Ti3Ta3N (Fd-3m); r2SCAN meta-GGA; elastic shear modulus: 51.8 GPa; modulus of elasticity in tension: 141 GPa; Poisson coefficient: 0.36; theoretical density: 10.6 g/cm³; inverse volume compressibility: 171 GPa; A_U: 0.04
BaCaPt2Ga4 (Amm2, orthorhombic); r2SCAN meta-GGA; unscreened Drude plasma energy: 3.92 eV; minimum unscreened plasma energy over polarizations: 3.56 eV; ħω of the lowest plasmon: 12.41 eV; plasmonic quality factor −ε_1/ε_2 at 633 nm: 0.37; solar-weighted absorptance of an optically thick sample: 42 %; luminous transmittance of a 10 nm thick film: 33 %
LaCuTeS (P21/c, monoclinic); GW (G0W0 from r²SCAN); quasiparticle weight at the valence band maximum: 0.74; Z(CBM): 0.76
ScCoSn4 (I4/mcm, tetragonal); r2SCAN meta-GGA; average Sc Bader charge: 1.44 e; average Co Bader charge: -0.48 e; average Sn Bader charge: -0.24 e